When Cu migration by the vacancy mechanism in NiAl [Pm-3m] (on Ni's site, paired with a vacancy of Ni) is calculated with r2SCAN meta-GGA, the m_Cu at the TS is 0.0 μ_B, the V_rel (saddle point) is 5.3 Å³, the closest Cu-Al contact in the saddle-point configuration is 2.46 Å and the closest Cu-Ni contact in the saddle-point configuration is 2.83 Å.